Task: estimate the HISS+SOC result for Ta3NbW2Cu2 (space group Pmm2).
Answer: density of states within about 0.2 eV of the Fermi level 0.636 states/eV per atom

Task: estimate the DFT-PBEsol result for CaIn2GaAl (space group I-4m2).
Answer: resistivity times mean free path, ρλ (along c) 55.17 10⁻¹⁶ Ω m²

Task: estimate the DFT-PBEsol result for cubic Lu4NO3 (space group Pm-3m, No. 221).
Answer: bulk modulus 173 GPa

Task: estimate the MACE-MPA-0 (machine-learned potential) result for cubic Au2GaMn (space group Fm-3m, No. 225) (-1.2% uniaxial strain along [110]).
Answer: lowest optical phonon at the zone centre (negative if imaginary) 71.42 cm⁻¹

Q: What does DFT-PBEsol give for tetragonal NiRuSc2 (space group P4/mmm, No. 123)?
A: The formation energy is -0.56 eV per atom.

Q: What does hybrid DFT (HSE06) give for Sc2In2GaN5 (space group R-3m)?
A: The computed band gap is 2.81 eV.

Q: What does r²SCAN+D3(BJ) give for triclinic Al2Cl2SSe (space group P-1, No. 2) (remark: without LO-TO splitting)?
A: The highest zone-center phonon is 571 cm⁻¹.

Task: estimate the hybrid DFT (HSE06) result for Mg2SSe (space group P3m1).
Answer: computed smallest direct gap 3.883 eV

Q: What does GFN1-xTB (tight binding) give for rhombohedral C4Si3Zr (space group R3m, No. 160)?
A: The electron effective mass is 4.24 electron masses.

Q: What does N12 give for monoclinic Al2Hf2Mo3Ta (space group C2, No. 5)?
A: The volume is 16.7 Å³ per atom.

Task: estimate the PET-MAD-S 1.6 (machine-learned potential) result for In3GaAl3Sb7 (space group R3m).
Answer: volume 31.7 Å³ per atom

Task: estimate the hybrid DFT (HSE06) result for trigonal CoO2Se2Sr2Zn (space group P3m1, No. 156) (-0.5% uniaxial strain along [11-20]) (remark: not the ground state; without LO-TO splitting).
Answer: highest zone-center phonon 630 cm⁻¹

Q: What does DFT-PBEsol give for trigonal Al5InN6 (space group P31m, No. 157)?
A: The volume is 11.2 Å³ per atom.

Task: estimate the DFT (LDA) result for rhombohedral Cd2Pb2Se5Zn (space group R3m, No. 160).
Answer: volume 29.6 Å³ per atom

Q: What does PET-OMat-S (machine-learned potential) give for orthorhombic AlGaHf (space group Imma, No. 74)?
A: The shear modulus (Hill average) is 77.24 GPa, the Young's modulus (Hill average) is 190.2 GPa, the Poisson's ratio (Hill average) is 0.231, the longitudinal speed of sound in a polycrystal is 4.980 km/s, the transverse speed of sound in a polycrystal is 2.945 km/s and the elastic Debye temperature is 377.0 K.

Task: estimate the SevenNet-0 (machine-learned potential) result for Ca2Si3O8 (space group C2/m).
Answer: bulk modulus 136 GPa